At the PBEsol level, Si3C2 [Imm2, no. 44] shows a cell volume per atom of 12 Å3/atom.
At the rVV10 level, 1T-NbS2 shows a cell volume per atom of 20 Å3/atom.